{"formula": "gaseous C6H5I⁻", "case": "doublet, anion of: iodobenzene", "xc": "ωB97X-D3(BJ)", "distance between bonded carbon and iodine atoms [angstrom]": 2.820, "smallest carbon-carbon bond distance [angstrom]": 1.384, "d_max(C–C bond) [angstrom]": 1.395, "distance between bonded carbon and hydrogen atoms [angstrom]": 1.087}